- anti-Ruddlesden-Popper Ca₄Sb₂O: LC-ωPBE calculated smallest direct gap 6.191 eV
- Rb₃BrI₂ (No. 164), on the lattice of K3BrI2: N12 calculated smallest direct gap 4.010 eV